First-principles data

Within PBEsol on HSE06 geometries, interstitial copper next to a substitutional tin impurity at the hafnium site in monoclinic HfO2 in P2_1/c (charge +2, spin 1/2, about C1 symmetry, nucleus: O with 1 Cu at 1.91 Å, 2 Hf at 2.15 to 2.21 Å and 1 Sn at 2.17 Å, 1.91 Å from the atom with the most spin) is found to have an isotropic part of the ¹⁷O hyperfine tensor of -26.2 MHz, a ¹⁷O dipolar hyperfine coupling T (A∥ = a_iso + 2T) of -19.2 MHz and a net spin within the atom's Voronoi cell of 0.114 electrons.

Within r2SCAN on HSE06 geometries, a substitutional tantalum impurity at the zirconium site next to a substitutional scandium impurity at the zirconium site in m-ZrO2 (charge +1, spin 1/2, about C1 symmetry, nucleus: O with 3 Zr at 2.06 to 2.16 Å, 2.73 Å from the atom with the most spin) (remark: in a test radical the isotropic part was over 25% off the all-electron value) is found to have an isotropic part of the ¹⁷O hyperfine tensor of -6.50 MHz and a ¹⁷O dipolar hyperfine coupling T (A∥ = a_iso + 2T) of -7.83 MHz.

A substitutional lanthanum impurity at the aluminum site next to a substitutional germanium impurity at the aluminum site in sapphire (Al2O3) (charge 0, spin 1/2, about C1 symmetry, nucleus: O with 2 Al at 1.81 to 1.94 Å, 1 Ge at 1.98 Å and 1 La at 2.15 Å, 1.98 Å from the atom with the most spin) was studied in PBEsol on HSE06 geometries (remark: this charge is never the stable one), where its isotropic part of the ¹⁷O hyperfine tensor equals -35.1 MHz, its ¹⁷O dipolar hyperfine coupling T (A∥ = a_iso + 2T) equals -10.3 MHz, its nuclear quadrupole coupling constant of ¹⁷O equals 4.30 MHz and its net spin within the atom's Voronoi cell equals 0.065 electrons.